rev-vdW-DF2 run on Rh(111) (clean surface), ordered monolayer of the thiol C11H25NS (R-SH → RS* + ½ H2, R = 11-aminoundecyl), 4.02 molecules per square nanometre, with 1 in the computational cell (remark: not checked against measurements) finished: reaction energy per molecule (from the uncoated surface and the gas, negative if favourable) = -2.96 eV, reaction energy per area (from the uncoated surface and the gas, negative if favourable) = -11.9 eV/nm², work function of the uncoated surface = 5.47 eV
HISS run on HfSiO4 (space group I41/amd), Zn on Hf's site, net spin 1 μB at charge -1 and 0 μB at charge -2 (remark: one charge is never the lowest (negative U); this method missed its lab check) finished: transition level above valence band (-1/-2) = 1.60 eV, transition level below conduction band (-1/-2) = 6.60 eV
r²SCAN+rVV10 run on HfO₂:In (Pca2₁, 6.25% cation-site substitution, 1.56% of O sites vacant for charge balance), (111) film, εxx = εyy = 0%, single SQS cell (Hf₃₀In₂O₆₃) finished: mean Bader charge of In = 2.00 e
CCSD(T)//ωB97X-D3(BJ) run on the gas-phase ion-pair formation e⁻ + SnH3(OSiMe3) → SnH2(OSiMe3)⁺ (rearranged) + H⁻ + e⁻ (remark: not checked against measurements) finished: thermochemical threshold energy at 0 K = 8.89 eV
RPBE//rev-vdW-DF2 run on atomic zinc adsorbed on ruthenium (0001) with zinc preadsorbed at 15.7 atoms/nm², 1.59 nm² surface supercell (remark: the same calculation in rev-vdW-DF2 missed its lab check on clean surfaces) finished: adsorption energy (negative if bound) = -0.16 eV
r²SCAN on r²SCAN+rVV10 geometries run on bare Si(111) reconstructed 2×2 with adatoms and rest atoms, surface Si atom (bonded to 3 Si; 1.1 Å below the adsorbate-free surface's top heavy atom) beside intact adsorbed acetic acid, adsorbate coverage of 0.65 per nm² (remark: the real surface's full reconstruction is left out; at best metastable, as a reacted form is lower; a bond of the surface opens) finished: Bader charge of Si (ground state) = 0.03 e, Bader charge of Si (with the core hole, counting its charge) = -1.24 e
DD-PBE0 on HSE06 geometries run on beta-N₄Si₃ (space group P6₃/m, #176), Nb atom occupying a Si lattice site, charge 0, spin 1/2, about Cs symmetry, nucleus: Si with 4 N at 1.70 to 1.73 Å, 3.2 Å from the atom with the most spin finished: net spin on the atom (in its Voronoi cell) = 0.007 electrons
PBE0-D3(BJ)//ωB97X-D3(BJ) run on the product complex of the gas-phase silylation NbBr5 + Si2Cl6 → Nb(SiCl3)Br4 + SiBrCl3, singlet (remark: not checked against measurements) finished: enthalpy at 298 K relative to the separated reactants = -8.6 kJ/mol
r²SCAN on HSE06 geometries run on alpha-quartz SiO2 (space group P3221), Ga on Si's site next to interstitial Li, charge -1, spin 1/2, about C1 symmetry, nucleus: Ga with 4 O at 1.85 to 2.11 Å, part of the defect and with the most spin (remark: this charge is never the stable one) finished: quadrupole coupling eQVzz/h of ⁶⁹Ga = 28.7 MHz, net spin on the atom (in its Voronoi cell) = 0.464 electrons
r2SCAN run on non-crystalline In-Ga oxide of metal composition In:Ga = 3:1, O atom (bonded to 2 In and 1 Ga; 2.98 Å from the defect) at interstitial H (charge +1; as a hydroxyl; nearest metals Ga at 2.5 Å, In at 2.5 Å, In at 2.6 Å, In at 2.6 Å and In at 3.1 Å) (remark: not checked against measurements; a learned potential made the glass; without the cell's charged background, about 0.2 eV higher per unit of positive charge; with the core hole its sign may differ) finished: initial-state O 1s binding-energy shift (relative to its element's mean in the defect-free film) = 0.31 eV, initial-state O 1s binding-energy shift (relative to the same atom without the defect) = 0.04 eV
harmonic transition-state theory on optB88-vdW//rev-vdW-DF2 run on reaction IrCp(CO)2* → Ir(cyclo[CCHCHCHCH])(CO)2* + H* on Ir(111) precovered with 3.7 NH per nm², 1.61 nm² surface supercell (remark: the same calculation in rev-vdW-DF2 missed its lab check on clean surfaces' barriers; an adsorbate's ring lies on the surface, and has nearly left its metal; the layer has a lower arrangement that the search missed; the layer rearranges into a higher form than its reference, and a lower one may exist; the search may have missed a lower arrangement of the layer; may be too fast, as any rise to the separated fragments isn't counted) finished: log10 of the forward rate constant in s⁻¹ (200 °C) = 3.9, log10 of the forward rate constant in s⁻¹ (300 °C) = 5.6, log10 of the forward rate constant in s⁻¹ (400 °C) = 6.7
ωB97M-V/SMD//B3LYP-D4 run on HF-mediated Si–N bond cleavage in the Si(OH)₃-NH₂ cluster model of SiN_x in water, etchant 1 mol dm⁻³, 1 additional explicit solvent water, associative mechanism (remark: this method missed its lab check) finished: electronic energy of the reactant complex relative to the separated reactants = -42.1 kJ/mol, electronic energy of the first transition state relative to the separated reactants (Si-F forms) = -28.3 kJ/mol, electronic energy of the intermediate relative to the separated reactants (adduct) = -114.2 kJ/mol, electronic energy of the second transition state relative to the separated reactants (Si-N breaks) = -83.5 kJ/mol, electronic energy of the product complex relative to the separated reactants = -97.1 kJ/mol